| Formula | Case | Theory | Remark | Al-Cl distance at the transition state (a bond that the reaction forms) [Å] | Cl-H distance at the transition state (a bond that the reaction breaks) [Å] |
|---|---|---|---|---|---|
| amorphous Al2O3 with 7.2 F per nm² | etch step *AlF2 + HCl(g) → *AlF2-Cl + H (on 1 O) (HCl splitting its H-Cl bond), at a site with one Al that starts bonded to F at 1.65, F at 1.72, O at 1.79 and O at 1.82 Å, 1.11 nm² cell | r2SCAN+rVV10 | one patch of a glass that a learned potential made; one site of one small amorphous model; the surface is metastable, as it has a lower form | 2.60 | 1.36 |